We ran TASK on r²SCAN geometries on phosphorus-doped SiGe (F-43m) with a dopant concentration of 3.7×10²⁰ atoms/cm³ (1.56% of the germanium replaced) (ordered alloy, periodically repeated neutral dopants, lattice constants fixed at the undoped r2SCAN values, no SOC) (remark: the same calculation in HSE06 missed its lab check) and found that its calculated change in the band gap on doping (between the host-like band edges) is -0.029 eV.